DFT results

| crystal | space group | functional | result |
|---|---|---|---|
| LiMnO4·3H2O | P63mc | r²SCAN+rVV10 | electron density-of-states effective mass 25 m_0; effective density of states in the conduction band at 300 K 3.2e+21 cm^-3; ΔE to next CB 0.00 eV; hole effective mass mh* 14 m_0; effective hole mass for density of states calculations 19 m_0; effective valence band density of states (300 K) 2.1e+21 cm^-3 |
| CsMgPdF6 | Imma | r2SCAN | electron density-of-states effective mass 8.2 m_0; effective density of states in the conduction band at 300 K 5.9e+20 cm^-3; splitting between the lowest CB and the next like-spin CB 0.01 eV; hole effective mass mh* 3.0 m_0; effective hole mass for density of states calculations 5.9 m_0; effective valence band density of states (300 K) 3.6e+20 cm^-3 |
| LiO8PrW2 | P-1 | r2SCAN | electron density-of-states effective mass 6.5 m_0; effective density of states in the conduction band at 300 K 4.2e+20 cm^-3; ΔE to next CB 0.24 eV; hole effective mass mh* 5.7 m_0; effective hole mass for density of states calculations 6.8 m_0; effective valence band density of states (300 K) 4.4e+20 cm^-3 |
| AgIO4 | I41/a | r2SCAN | electron density-of-states effective mass 0.37 m_0; effective density of states in the conduction band at 300 K 5.6e+18 cm^-3; ΔE to next CB 2.23 eV; hole effective mass mh* 3.6 m_0; effective hole mass for density of states calculations 9.5 m_0; effective valence band density of states (300 K) 7.4e+20 cm^-3 |
| As2CsMg4Sb | P4/mmm | r²SCAN+rVV10 | electron density-of-states effective mass 0.47 m_0; effective density of states in the conduction band at 300 K 8.1e+18 cm^-3; ΔE to next CB 0.78 eV; hole effective mass mh* 1.4 m_0; effective hole mass for density of states calculations 3.0 m_0; effective valence band density of states (300 K) 1.3e+20 cm^-3 |
| monoclinic BiMnO3 | C2/c | r²SCAN+U | electron density-of-states effective mass 1.6 m_0; effective density of states in the conduction band at 300 K 5.2e+19 cm^-3; splitting between the lowest CB and the next like-spin CB 0.49 eV; absolute energy difference between the majority- and minority-spin conduction band edges 1.61 eV; hole effective mass mh* 1.0 m_0; effective hole mass for density of states calculations 1.3 m_0 |
| AgF8GaNi2 | Cmmm | r²SCAN+U | electron density-of-states effective mass 0.49 m_0; effective density of states in the conduction band at 300 K 8.6e+18 cm^-3; splitting between the lowest CB and the next like-spin CB 0.49 eV; hole effective mass mh* 3.6 m_0; effective hole mass for density of states calculations 8.9 m_0; effective valence band density of states (300 K) 6.6e+20 cm^-3 |
| MgMnTe2 | R3m | r²SCAN+rVV10 | electron density-of-states effective mass 4.6 m_0; effective density of states in the conduction band at 300 K 2.4e+20 cm^-3; splitting between the lowest CB and the next like-spin CB 0.10 eV; hole effective mass mh* 0.93 m_0; effective hole mass for density of states calculations 4.1 m_0; effective valence band density of states (300 K) 2.1e+20 cm^-3 |
| Cl6CoNaRu | C2 | r²SCAN+U | electron density-of-states effective mass 17 m_0; effective density of states in the conduction band at 300 K 1.8e+21 cm^-3; splitting between the lowest CB and the next like-spin CB 1.25 eV; hole effective mass mh* 5.5 m_0; effective hole mass for density of states calculations 6.7 m_0; effective valence band density of states (300 K) 4.4e+20 cm^-3 |
| β-Li3N | P63/mmc | r2SCAN | electron density-of-states effective mass 0.59 m_0; effective density of states in the conduction band at 300 K 1.1e+19 cm^-3; ΔE to next CB 4.50 eV; hole effective mass mh* 2.0 m_0; effective hole mass for density of states calculations 3.5 m_0; effective valence band density of states (300 K) 1.7e+20 cm^-3 |
| Br3Cl4Cs3Sn2 | Immm | r²SCAN+rVV10 | electron density-of-states effective mass 0.82 m_0; effective density of states in the conduction band at 300 K 1.9e+19 cm^-3; ΔE to next CB 0.19 eV; hole effective mass mh* 0.17 m_0; effective hole mass for density of states calculations 0.47 m_0; effective valence band density of states (300 K) 8.2e+18 cm^-3 |
| VP3O9 | P212121 | r²SCAN+U | electron density-of-states effective mass 8.6 m_0; effective density of states in the conduction band at 300 K 6.3e+20 cm^-3; splitting between the lowest CB and the next like-spin CB 0.00 eV; absolute energy difference between the majority- and minority-spin conduction band edges 1.28 eV; hole effective mass mh* 25 m_0; effective hole mass for density of states calculations 10 m_0 |
| BaLaO6Pu | P-31c | r2SCAN | electron density-of-states effective mass 11 m_0; effective density of states in the conduction band at 300 K 8.8e+20 cm^-3; splitting between the lowest CB and the next like-spin CB 0.00 eV; absolute energy difference between the majority- and minority-spin conduction band edges 0.15 eV; hole effective mass mh* 4.9 m_0; effective hole mass for density of states calculations 6.5 m_0 |
| C6H4CdNO5P | P2_1/c | r²SCAN+rVV10 | electron density-of-states effective mass 5.0 m_0; effective density of states in the conduction band at 300 K 2.8e+20 cm^-3; ΔE to next CB 0.00 eV; hole effective mass mh* 3.4 m_0; effective hole mass for density of states calculations 3.6 m_0; effective valence band density of states (300 K) 1.7e+20 cm^-3 |
| BaCuF8Pd2 | P-1 | r2SCAN | electron density-of-states effective mass 18 m_0; effective density of states in the conduction band at 300 K 1.9e+21 cm^-3; splitting between the lowest CB and the next like-spin CB 0.67 eV; hole effective mass mh* 16 m_0; effective hole mass for density of states calculations 11 m_0; effective valence band density of states (300 K) 9.2e+20 cm^-3 |
| GeTe2 | Fdd2 | r²SCAN+rVV10 | electron density-of-states effective mass 1.5 m_0; effective density of states in the conduction band at 300 K 4.4e+19 cm^-3; ΔE to next CB 0.40 eV; hole effective mass mh* 2.6 m_0; effective hole mass for density of states calculations 3.9 m_0; effective valence band density of states (300 K) 1.9e+20 cm^-3 |